formula  space group  case  theory  remark  surface energy per unit area [J/m^2]
Ni6Ge2P (10-10)  P-62m  21.2 Å slab  PBEsol  -  1.86
pyrite-type PdSe2 (001)  -  12.5 Å slab  optB86b-vdW  doubtful: it includes the strain energy of another functional's geometry  0.52
IrPtSi2 (100)  Pmn2_1  7.1 Å slab  WC  doubtful: it includes the strain energy of another functional's geometry  2.14
TaP (110)  I4_1md  5.9 Å slab  PBE  -  2.28
rutile GeO2  P42/mnm  (001) surface, 4.3 Å film  PBE  doubtful: it includes the strain energy of another functional's geometry  2.16
cubic CdF2 (110)  -  5.6 Å slab  PBE  -  0.71
KTlCl2  P-3m1  (10-10) surface, 3.7 Å film  PBE+D4  doubtful: it includes the strain energy of another functional's geometry  0.23
InGa3As4 (010)  Cm  8.3 Å slab  revTPSS  doubtful: it includes the strain energy of another functional's geometry  0.44